DFT results

formula, space group, case, theory, remark, net magnetic moment [μB/atom]
orthorhombic RuSi3O8, "Immm, orthorhombic", -, MS2, -, 0.2
tetragonal SrNiMnGe2, "I-4m2, tetragonal", "(110) biaxial strain, ε = -1%", PBEsol, -, 0.5
tetragonal BaLuCuFeO5, "P4mm, tetragonal", "under uniaxial strain of +1.5% in the [110] direction, other dimensions fixed", HSE06, not the ground state, 0.6
tetragonal PtNi4, "I4/mmm, tetragonal", -, HSE06, -, 0.8